Computed values

MACE-MPA-0+D3(BJ) (machine-learned potential) run on MgHg3SeTe3 (#8) finished: enthalpy of formation = -0.28 eV/atom
DFT-LDA run on AgPt2Si (#12) (remark: doubtful: it includes the strain energy of another functional's geometry) finished: enthalpy of formation = -0.32 eV/atom